DFT results

Crystal	Symmetry	Method	n	Birefringence magnitude
CaMgOsH₆	F-43m, #216	r2SCAN, of the electrons alone, at long wavelengths	2.136	0.000
Pr₂Ta₂O₇Cl₂	C2/m, #12	r2SCAN, of the electrons alone, at long wavelengths	2.128	0.077
Sr5Ag2O8	I4/mmm	r2SCAN, of the electrons alone, at long wavelengths	2.130	0.316
PbBeO₂	C222₁, #20	r2SCAN, of the electrons alone, at long wavelengths	2.245	0.099